compound	case	theory	remark	result
amorphous SiO2 with 4.1×10¹⁴ OH/cm²	reaction O-Si(OMe)3* + H2O → O-Si(OH)(OMe)2* + MeOH (co-reactant's ligand exchange; following O-H* + Si(OMe)4 → O-Si(OMe)3* + MeOH; the grafted Si is bonded to one O of the surface), 1.45 nm² supercell	ωB97M-V//r²SCAN+rVV10	not checked against measurements; one patch of a glass that a learned potential made	adsorption energy before reaction (negative if bound) -0.45 eV; reaction energy (from the separated reactants to the separated products) 0.27 eV; reaction energy (from the separated reactants to the separated products, at the best site found) 0.05 eV; reaction energy (from the separated reactants to the adsorbed products, before desorption) -0.08 eV; desorption energy of the gaseous product 0.35 eV
β-Si3N4(0001) with 6.0 NH2 and 6.0 NH per nm²	etch step (*N)2(*NH)SiCl + Cl2(g) → (*N)(*NH)SiCl2 + *NCl (Cl2 breaking the Si-N back bond (to *N)), 1.50 nm² cell	RPBE//r²SCAN+rVV10	not checked against measurements	adsorption energy before reaction (negative if bound) -0.12 eV; reaction energy (from the separated reactants to the product) 3.93 eV; reaction energy (from the separated reactants to the product, at the best site found) 3.62 eV
dimerized Ge(100)-(2×1) with one terminal Ge-H bond per dimer atom	etch step (*Ge)2(*GeH)Ge(OH) + H2O(g) → (*Ge)(*GeH)Ge(OH)2 + *GeH (H2O breaking the Ge-Ge back bond), cell area 1.28 nm²	HSE06-D3(BJ)//r²SCAN+rVV10 with a ωB97M-V cluster correction	not checked against measurements	adsorption energy before reaction (negative if bound) -0.47 eV; reaction energy (from the separated reactants to the product) 0.45 eV